First-principles data

r²SCAN predicts that tantalum oxide phosphate (Cc) (remark: signs depend on the cell's orientation) has a d<sub>11</sub> of 3.5 pC/N, a d<sub>12</sub> of -14.7 pC/N, a d<sub>13</sub> of 18.6 pC/N, a d<sub>15</sub> of 30.6 pC/N, a d<sub>24</sub> of -0.1 pC/N and a d<sub>26</sub> of -0.1 pC/N.